First-principles data

Compound & Symmetry & Case & Method & Remark & Work function [eV] \\
\hline
osmium & P6$_3$/mmc & freestanding 2.38-nm-thick (0001)-oriented thin film, 11-layer slab & r²SCAN & this method missed its lab check on elements' work functions & 5.36 \\